The (111) surface plane of cubic carbon (C) (Fd-3m, cubic) (surface relaxed with 1×1 periodicity, 18.5 Å slab terminated at a 1.54 Å interplanar gap) was studied in r2SCAN (remark: may be a surface state), where its E_vac − E_HOMO equals 4.70 eV.
Within r2SCAN, the (0001) surface plane of trigonal silicon dioxide (SiO2) (P3_121, trigonal) (α-quartz structure, 16.2 Å slab, cut between atomic planes 0.54 Å apart, with O outermost on both sides, reconstructed in a cell of 4.91 × 8.51 Å) (remark: may depend on the slab's thickness; the slab may have begun to change phase, so it may depend on the thickness; may be a surface state) is found to have an E_vac − E_HOMO of 8.84 eV.
Cleavage along a (01-12) plane decorated with H interstitials in rhombohedral aluminum oxide (Al2O3) (R-3c, rhombohedral) (corundum-type structure, 8.2 H per nm² or 2 per primitive cell of the plane, neutral cell, cut between atomic planes 1.35 Å apart, with O outermost on both sides, with H on the relaxed surface after cleaving) was studied in r2SCAN (remark: may depend on the slab's thickness; may be a surface state), where its ionization energy from the highest occupied level of the H-containing surface equals 5.84 eV.
Within r2SCAN, the (100) surface of LiF (Fm-3m) (16.0 Å slab, relaxed in the 1×1 cell, cut between atomic planes 1.99 Å apart, with Li and F outermost on both sides) (remark: may be a surface state) is found to have an E_vac − E_HOMO of 8.10 eV.